Simulation summary

Within RPBE, the (010) surface of Pd2Sb (Cmc21) is found to have an adsorption energy of O by RPBE of 1.68 eV. Within RPBE, the (103) surface of NdMnIrSi2 (P4/nmm) (slab: large) is found to have an adsorption energy of O by RPBE of -1.303 eV. TiW3 (Immm) was studied in RPBE (remark: −2.48 eV on another face), where its adsorption energy of O by RPBE equals -1.854 eV. The (001) facet of LaZnAl (C2/m) was studied in RPBE, where its adsorption energy of O by RPBE equals -1.85 eV, its adsorption energy of CO by RPBE equals -0.98 eV and its adsorption energy of O less that of CO by RPBE equals -0.88 eV. The (110) surface of MoSi2-type Au2Al (I4/mmm) (slab: large) was studied in RPBE, where its adsorption energy of O by RPBE equals 0.55 eV. The (110) facet of Nb5Sb4 (I4/m) was studied in RPBE, where its adsorption energy of O by RPBE equals -0.528 eV. The (131) facet of honeycomb layered Na3BiNi2O6 was studied in RPBE (remark: relaxed again to a volume 9% larger than its try's), where its adsorption energy of O by RPBE equals 2.601 eV, its adsorption energy of OOH by RPBE equals 3.87 eV and its adsorption energy of O less that of OOH by RPBE equals -1.27 eV. The (30-31) surface of ScIr3B2 (P6/mmm) was studied in RPBE, where its adsorption energy of O by RPBE equals -1.314 eV, its adsorption energy of OOH by RPBE equals 1.49 eV and its adsorption energy of O less that of OOH by RPBE equals -2.81 eV. Within RPBE, La5Sb4Te (Immm) is found to have an adsorption energy of O by RPBE of -0.60 eV, an adsorption energy of CO by RPBE of -0.38 eV and an adsorption energy of O less that of CO by RPBE of -0.22 eV. Within RPBE, the (11-20) surface of PrMo6S8 (R-3) is found to have an adsorption energy of O by RPBE of 0.25 eV, an adsorption energy of C by RPBE of 3.31 eV and an adsorption energy of C less that of O by RPBE of 3.06 eV. The (112) facet of CuSbAs2 (I-42d) was studied in RPBE (remark: relaxed again to a volume 12% larger than its try's), where its adsorption energy of O by RPBE equals 0.99 eV, its adsorption energy of CO by RPBE equals -0.46 eV and its adsorption energy of O less that of CO by RPBE equals 1.45 eV. Within RPBE, TiNb5C6 (C2/m) is found to have an adsorption energy of O by RPBE of 0.02 eV. The (001) facet of TiMoB2 (Amm2) was studied in RPBE, where its adsorption energy of O by RPBE equals -1.867 eV. Within RPBE, Sr9Pb3O2 (P-3m1) is found to have an adsorption energy of O by RPBE of -2.44 eV. Within RPBE, the (100) facet of gamma′-Fe3PtN (slab: large) is found to have an adsorption energy of O by RPBE of 0.522 eV. Within RPBE, the (001) facet of Sc5ZrCo4 (P4/mmm) is found to have an adsorption energy of O by RPBE of -3.10 eV, an adsorption energy of C by RPBE of -0.27 eV and an adsorption energy of C less that of O by RPBE of 2.825 eV. The (100) surface of Fe5Ga2Si (I4/mmm) was studied in RPBE, where its adsorption energy of O by RPBE equals -0.46 eV, its adsorption energy of C by RPBE equals 1.37 eV and its adsorption energy of C less that of O by RPBE equals 1.84 eV. The (101) facet of YMoC2 (Pnma) was studied in RPBE, where its adsorption energy of O by RPBE equals -1.93 eV. Within RPBE, the (110) facet of Fe7Au (Im-3m) is found to have an adsorption energy of O by RPBE of -0.77 eV, an adsorption energy of C by RPBE of 1.20 eV and an adsorption energy of C less that of O by RPBE of 1.974 eV. The (100) surface of LiCuGa2Te4 (I-4) was studied in RPBE, where its adsorption energy of O by RPBE equals 1.28 eV, its adsorption energy of CO by RPBE equals -0.46 eV and its adsorption energy of O less that of CO by RPBE equals 1.74 eV. The (101) facet of DyPdSn (Pnma) was studied in RPBE, where its adsorption energy of O by RPBE equals -1.52 eV, its adsorption energy of CO by RPBE equals -1.14 eV and its adsorption energy of O less that of CO by RPBE equals -0.379 eV. The (210) facet of orthorhombic Ni2Si was studied in RPBE, where its adsorption energy of O by RPBE equals 0.01 eV, its adsorption energy of CO by RPBE equals -1.16 eV and its adsorption energy of O less that of CO by RPBE equals 1.17 eV. The (110) facet of β-MnNi was studied in RPBE, where its adsorption energy of O by RPBE equals -0.53 eV. The (10-11) surface of Pt3Te2 (R32) (slab: large) was studied in RPBE, where its adsorption energy of O by RPBE equals 2.50 eV.